Computed values

Within PBEsol+U, BaCo(SO4)2 (space group P4/ncc) is found to have a maximum zone-center phonon frequency without the nonanalytic correction of 1243 cm⁻¹, a fraction of the total IR intensity in the strongest line of 28 %, a band strength A of the most intense infrared absorption of 2047 km/mol per formula unit and a volume-normalised total infrared band strength of 45.64 km/mol per Å³. double perovskite Ba2NiMoO6 (space group Fm-3m) was studied in r2SCAN+U, where its maximum zone-center phonon frequency without the nonanalytic correction equals 778 cm⁻¹, its fraction of the total IR intensity in the strongest line equals 39 %, its band strength A of the most intense infrared absorption equals 4411 km/mol per formula unit and its volume-normalised total infrared band strength equals 86.81 km/mol per Å³. LaGaGeH (space group P3m1) was studied in r2SCAN meta-GGA, where its maximum zone-center phonon frequency without the nonanalytic correction equals 921 cm⁻¹, its lowest optic-mode frequency ω_opt,min equals 107 cm⁻¹ and its frequency of La vibrating in phase with its periodic images equals 89 cm⁻¹. BaPr2Cu2 (space group Cmmm) was studied in r2SCAN+rVV10, where its maximum zone-center phonon frequency without the nonanalytic correction equals 157 cm⁻¹, its lowest optic-mode frequency ω_opt,min equals 26 cm⁻¹ and its frequency of Ba vibrating in phase with its periodic images equals 45 cm⁻¹.